α-cristobalite SiO2(101) with 4.9 single silanols per nm², band of the wag of CH2 bonded to C and Zn (mixed with the rock of CH3 bonded to C; one mode per cell) at the reacting site after the step O-SiMe3* + ZnEt2 → O-ZnEt* + SiMe3Et (earlier: SiMe3(NMe2) binds at O-H and loses NMe2 as HNMe2), 1.6 nm² cell by DFT-PBEsol (remark: such values missed their lab check in r2SCAN+rVV10; the product may have lower forms) -> harmonic wavenumber 1167 cm⁻¹
β-Si3N4(0001) with 6.0 NH2 and 6.0 NH per nm², band of the N-H stretch of weakly hydrogen-bonded NH bonded to two Si (one mode per cell) at the reacting site after the step Ru(chd)(CO)3 → Ru(chd)(CO)2* + CO (chd = 1,3-cyclohexadiene), 1.5 nm² cell by rev-vdW-DF2 (remark: such values missed their lab check in r2SCAN+rVV10; the product may have lower forms) -> harmonic wavenumber 3346 cm⁻¹
p(2×2)-O on Ru(0001) at a quarter monolayer in hcp hollows, band of the rock of CH3 bonded to N (the highest in wavenumber of 3 such; one mode per cell) at the reacting site after the step SiMe3(NMe2) → SiMe3* + NMe2*, cell covering 1.0 square nanometres by rev-vdW-DF2 (remark: such values missed their lab check in r2SCAN+rVV10; the product may have lower forms) -> harmonic wavenumber 1170 cm⁻¹
hydroxylated monoclinic HfO₂(1̄11) with terminal and bridging OH densities of 2.3 and 2.3 nm⁻² respectively, band of the bend of OH bonded to two Hf (the 4th highest in wavenumber of 6 such; one mode per cell) at the reacting site after the step O-H* + TaCl5 → O-TaCl4* + HCl, cell covering 1.3 square nanometres by rev-vdW-DF2 (remark: such values missed their lab check in r2SCAN+rVV10; the product may have lower forms) -> harmonic wavenumber 861 cm⁻¹